First-principles data

| Compound | System | Theory | Remark | Partial charge of the attacked lanthanum from Bader analysis [e] | Bader effective charge of the departing O atom [e] |
|---|---|---|---|---|---|
| amorphous-phase La2Si2O7 | reaction La-O + HBr → La-Br + H-O of one molecule with one La-O bond, at one 2.46 Å bond picked as typical, with the attacked La bonded to 6 O, and the leaving O to 1 Si and 2 La at angles of 120° and 132° to the bond, before the molecule comes | r2SCAN+rVV10 | a learned potential made the glass | 2.26 | -1.54 |